Formula  Symmetry  Case  Functional  Result
HfZr<sub>3</sub>Ti<sub>4</sub>Al<sub>6</sub>  #44  -  r²SCAN  ρ<sub>calc</sub> 5.354 g/cc; mean NN distance 2.686 Å; unit cell dimension a 5.271 Å; unit cell dimension b 10.38 Å; cell parameter along the c axis 9.130 Å; mean interatomic distance between hafnium and its 15 nearest neighbouring atoms 3.119 Å
Mn<sub>2</sub>NiGe  #123  neutral manganese antisite on the nickel site, 32 atoms/cell  r²SCAN  mean outward NN displacement Δr around the defect 0.030 Å; maximum host-atom displacement Δr<sub>max</sub> 0.071 Å
KBaVF6  P3m1  neutral Li interstitial, 27-atom cell, from the pure elements  r²SCAN  formation energy E<sub>f</sub> -1.42 eV
AgCu<sub>4</sub>F<sub>8</sub>  #12  neutral vacant fluorine site (site 1 of 3), 26 atoms/cell  r²SCAN  mean outward NN displacement Δr around the defect -0.176 Å; maximum host-atom displacement Δr<sub>max</sub> 1.408 Å